First-principles data

At the PBEsol ΔSCF on r²SCAN+rVV10 geometries level, a surface C atom (bonded to 3 H, and to S of the adsorbate; 1.2 Å below the adsorbate-free surface's top heavy atom) beside reacted atomic S (turned into CH3S (with CH3 from the slab, on Si)) on TMS-functionalized α-cristobalite SiO2(101) with 2.4 O-TMS and 2.4 OH per nm² (surface coverage 0.61 nm⁻²) (remark: its lab check passed, but had no case like this; one of several forms of this termination; other products may be lower) shows a C 1s BE (vs. E_vac of the adsorbate-free surface, one-point calibration to experiment) of 289.85 eV.
At the r²SCAN+rVV10 level, the band of the O-C stretch of CH3 bonded to O (2 modes per cell) at the reacting site after the step O-H* + SiPh(OMe)3 → O-SiPh(OMe)2* + MeOH on hydroxylated alpha-Al2O3 (0001) carrying 15.3 × 10¹⁴ bridging OH/cm² (1.4 nm² per periodic cell) (remark: not checked against measurements; the product may have lower forms) shows a per-cell infrared absorption intensity for light polarized normal to the surface of 84 km/mol.
According to HISS, Al_Ga point defect close to the interface of amorphous Al2O3 on amorphous InGaZnO4 (2.2 Å deep in a-InGaZnO4, measured from interface 1) (remark: one site in one model; a metastable level in HSE06; includes a wider rearrangement of the stack; involves a charge at which the stack's own anions bond to each other; the same calculation in HSE06 missed its lab check) has an ε(+2/+1) − E_VBM, a-InGaZnO4 of 2.42 eV.
According to HSE06 on r²SCAN geometries, a Zn atom (bonded to 4 O; to 5 O without the defect; 2.57 Å from the defect) at an O vacancy with one H 3.6 Å away (charge -1; as H on metal; the missing O was bonded to 2 In and 1 Zn; the metals nearest to the vacant site are In at 1.6 Å, In at 2.1 Å, In at 2.2 Å, Zn at 2.6 Å and Zn at 3.1 Å) in amorphous oxide with a metal composition of In:Ga:Zn = 3:1:1 (remark: such values missed their lab check; a learned potential made the glass; it may ionize in a larger cell; metals trap two of the electrons, and in HSE06 such forms are almost never as stable as charge +1; the sign means little, as η is near 1) has a ⁶⁷Zn quadrupolar coupling constant C_Q of -24.6 MHz.